{"formula": "WIrZn", "sg": "P4/nmm", "xc": "r²SCAN", "iridium electric field gradient (Vzz) [×10²¹ V/m²]": 7.50, "electric field gradient asymmetry η at the iridium nucleus": 0.00, "Ir quadrupolar coupling constant CQ (absolute value) [MHz]": 148, "highest Ir NQR frequency [MHz]": 74.0}
{"formula": "Sc₁₁Nb₃O₂₄", "sg": "#1", "case": "W_Nb, Wyckoff position 1a at (0.51, 0.32, 0.65), chemical potentials most favourable to the defect", "xc": "r²SCAN with HSE06 band edges", "remark": "further charges may be stable", "E_f(q = +1, EF = E_VBM) [eV]": -3.23, "E_f(q = 0, EF = E_VBM) [eV]": 0.41}
{"formula": "zincblende GaAs", "sg": "#216", "case": "Si_As–Zn_Ga complex", "xc": "HSE06", "binding energy for Si_As[-] + Zn_Ga[-] + 2 h⁺ → (Si_As-Zn_Ga)[0] (positive if bound) [eV]": 0.13, "binding energy for Si_As[-] + Zn_Ga[-] + h⁺ → (Si_As-Zn_Ga)[-] (positive if bound) [eV]": -0.02, "binding energy for Si_As[-] + Zn_Ga[-] → (Si_As-Zn_Ga)[2-] (positive if bound) [eV]": -0.60}
{"formula": "CrNi₂Ir", "sg": "#123", "xc": "r²SCAN", "iridium electric field gradient (Vzz) [×10²¹ V/m²]": -6.24, "electric field gradient asymmetry η at the iridium nucleus": 0.00, "Ir quadrupolar coupling constant CQ (absolute value) [MHz]": 123, "highest Ir NQR frequency [MHz]": 61.6}
{"formula": "CuMnInSe₃", "sg": "#8", "xc": "r²SCAN+rVV10", "r.m.s. amplitude of vibration of copper parallel to the a axis at 298 K [Å]": 0.145, "b-axis RMS displacement of Cu at 298 K [Å]": 0.140, "rms vibrational amplitude of copper in the c direction at 298 K [Å]": 0.152, "r.m.s. amplitude of vibration of manganese parallel to the a axis at 298 K [Å]": 0.127, "b-axis RMS displacement of Mn at 298 K [Å]": 0.135, "rms vibrational amplitude of manganese in the c direction at 298 K [Å]": 0.125}
{"formula": "MgB", "sg": "#69", "xc": "r²SCAN", "VLT (10 nm film) [%]": 41}
{"formula": "MgPt₃Ga₂", "sg": "#191", "xc": "r²SCAN", "platinum electric field gradient (Vzz) [×10²¹ V/m²]": 16.8, "electric field gradient asymmetry η at the platinum nucleus": 0.81}
{"formula": "Na₃Tl₂CaO₆", "sg": "#12", "xc": "HSE06", "magnitude of the largest O magnetic moment within atomic spheres [μB]": 0.28}